* HF attack on a SiF3-OSiH3 cluster representing SiO2 with Si–O bond rupture in aqueous medium, 1 M etchant, 6 more waters treated explicitly, associative channel: PBE0-D3(BJ)/SMD//B3LYP-D4 (remark: this method missed its lab check; in ωB97M-V/SMD it lies below a neighboring minimum, so is no barrier from that side) free energy of the H-transfer transition state TS3 relative to the isolated reactants at 25 °C 0.6 kJ mol⁻¹